At the MACE-MPA-0 (machine-learned potential) level, Ba2ZnIn (I4/mmm) shows a bulk modulus B_0 of 26 GPa.
According to PBEsol, Sn (Cmcm) has a bulk modulus B_0 of 36 GPa. In experiments on Sn (I41/amd), the bulk modulus is 52.9 GPa.
At the PET-MAD-S 1.6 (machine-learned potential) level, In3BiTe4 (I4/mmm) shows a bulk modulus B_0 of 38 GPa.
According to PET-MAD-S 1.6 (machine-learned potential), ordered Cs0.5K0.5HBr2 (I422) has a bulk modulus B_0 of 12 GPa.
At the PET-MAD-S 1.6+D3(BJ) (machine-learned potential) level, BiSbSe3 (Cm) shows a bulk modulus B_0 of 33 GPa.
According to PET-OMAD-S (machine-learned potential), Tl3AsSe2S (Cm) has a bulk modulus B_0 of 23 GPa.
According to PBEsol, ordered Mg2In2.5Ga0.5 (P4/mmm) has a bulk modulus B_0 of 46 GPa.
At the PET-MAD-S 1.6 (machine-learned potential) level, CaPbCu2As2F2 (Imma) shows a bulk modulus B_0 of 60 GPa.
According to PBEsol, ordered Cs0.5Na2Li0.5Bi (P3m1) has a bulk modulus B_0 of 13 GPa.
At the SevenNet-0 (machine-learned potential) level, CoRh2Se2S2 (Imma) shows a bulk modulus B_0 of 94 GPa.
At the PET-MAD-S 1.6 (machine-learned potential) level, VMo4Ge3 (I4/mcm) shows a bulk modulus B_0 of 200 GPa.
At the PBEsol level, ScPd2Sn (P63/mmc) shows a bulk modulus B_0 of 134 GPa.
At the PBEsol level, TaNb2Ge6 (C222) shows a bulk modulus B_0 of 161 GPa.
At the SevenNet-0 (machine-learned potential) level, TaV3Pt4 (Fmm2) shows a bulk modulus B_0 of 221 GPa.
At the PBEsol level, ordered Hf0.5Zr1.5S3 (C2/m) shows a bulk modulus B_0 of 87 GPa.
At the SevenNet-l3i5 (machine-learned potential) level, Ti3Ta2C4 (C2/m) shows a bulk modulus B_0 of 216 GPa.